First-principles data

a (11-20)-oriented Ni4As3P2 surface (P-6m2, #187) (nonmagnetic calculation) was studied in DFT-r2SCAN, where its surface energy equals 0.97 J/m².

NaZr2Nb2Ge2O (P4/nmm, #129) was studied in DFT-PBEsol, where its density equals 6.50 g/cm³, its energy above competing phases equals 125 meV/atom and its states at Fermi level equals 0.42 per eV per atom.